DFT results

According to r2SCAN molecular dynamics, the recoil ejection of NH from the surface of a-Si$_{2}$N$_{2}$O with 1.7 NH$_{2}$/nm², 3.4 OH/nm² and 3.4 NH/nm² (10.66 eV of recoil energy imparted along the outward normal to the entire NH moiety, attached via 2 N–Si bonds with its N lying 1.94 Å beneath the topmost atom, 1.18 nm² simulation cell, 0 K, single run) (remark: a learned potential made the glass) has a magnetization integrated over the atomic spheres of the NH at 4.76 fs of 0.00 Bohr magnetons, a magnetization integrated over the atomic spheres of the NH at 10.3 fs of 0.00 Bohr magnetons, a magnetization integrated over the atomic spheres of the NH at 18.48 fs of 0.30 Bohr magnetons, a magnetization integrated over the atomic spheres of the NH at 30.84 fs of 1.10 Bohr magnetons, a magnetization integrated over the atomic spheres of the NH at 44.21 fs of 1.19 Bohr magnetons and a magnetization integrated over the atomic spheres of the NH at 58.4 fs of 1.27 Bohr magnetons.